Calculated properties

cuprite (Cu2O), interstitial nickel (Ni_i) diffusion, path: the lowest for long-range travel, charge +1
functional: hybrid DFT (HSE06)
remark: not checked against measurements
migration barrier Em: 0.48 eV

HfO2/SiO2 on strained Si0.75Ge0.25(001) with the in-plane lattice constant of Si, O atom (bonded to 2 Si at 1.61 to 1.64 Å with an angle of 145°; 3.5 Å from the defect's centre; 1.0 Å into the amorphous SiO2 from the Si0.75Ge0.25/SiO2 interface at the channel's upper face) at an O vacancy with added H and OH (charge 0; 0.2 Å into the amorphous SiO2 from the Si0.75Ge0.25/SiO2 interface at the channel's upper face) in a stack
functional: hybrid DFT (HSE06)
remark: one small model of the interface; the alloy is an ordered stand-in
q_IAO(O) in the ground state: -0.90 e

the reaction Ru(chd)(CO)3* → Ru(chd)(CO)2* + CO* on Ru(10-15) precovered with 5.9 CO per nm², 1.69 nm² cell, chd: 1,3-cyclohexadiene
functional: harmonic transition-state theory on rev-vdW-DF2
remark: this method missed its lab check on clean surfaces' barriers; may be too fast, as any rise to the separated fragments isn't counted
log10 of the forward rate constant in s⁻¹ at 200 °C: 11.8
log10 of the forward rate constant in s⁻¹ at 300 °C: 12.0
log10 of the forward rate constant in s⁻¹ at 400 °C: 12.2

amorphous InGaO_x (In/Ga = 1/2), O atom (bonded to 1 In and 2 Ga; 3.33 Å from the defect) at an O vacancy (charge 0; the missing O was bonded to 2 In and 1 Ga; nearest metals In at 1.8 Å, Ga at 1.8 Å, In at 2.5 Å, Ga at 3.6 Å and Ga at 3.6 Å)
functional: LAK on r2SCAN geometries
remark: such values missed their lab check; a learned potential made the glass
¹⁷O quadrupole coupling C_Q (eQV_zz/h): 4.71 MHz

β-Si3N4(0001) with NH2 and NH coverages of 6.0 and 6.0 nm⁻², band of the symmetric C-H stretch of CH3 bonded to O (2 modes per cell) at the reacting site after the step N-H* + Si(nPr)(OMe)3 → N-Si(nPr)(OMe)2* + MeOH, 1.5 nm² supercell
functional: DFT-PBEsol
remark: not checked against measurements; the product may have lower forms; rough, from few k-points
IIR per cell (in-plane, x + y): 110 km/mol

wurtzite AlN, Ga_Al–Y_Al pair, defect charge of 0
functional: DFT (r2SCAN)
Bader charge on a single N atom at 4.3 Å from the defect centre: -2.41 e
mean QTAIM charge q(Al) of 4 atoms 4.5 Å from the centre of the defect: 2.41 e
Bader charge on a single Al atom at 5.6 Å from the defect centre: 2.41 e
Bader charge on a single Al atom at 6.2 Å from the defect centre: 2.41 e

wurtzite ZnS with Mg on 41.7% of the cation sites, stress-free, one quasi-random Zn28Mg20S48 cell, lowest unconstrained path found for polarization reversal in 48 formula units
functional: r2SCAN+rVV10
remark: not checked against measurements
barrier height for polarization switching: 70.4 meV per formula unit

Br/Si(100) at a coverage of 1.7 nm⁻² (substrate initially bare with p(2×2) buckled dimers), recoil ejection of SiBr from the surface, COM kick to SiBr along the outward normal, 3 Si-Si bonds to slab, group's Si at depth 2.08 Å from topmost atom, A_cell = 1.18 nm², T = 0 K
functional: DFT (r2SCAN)
remark: Bader's method divides the host's own bonds unreliably
initial Bader charge of the Si recoil atom: 0.66 e
mean Bader charge on the bonded Si neighbors before the kick: 0.14 e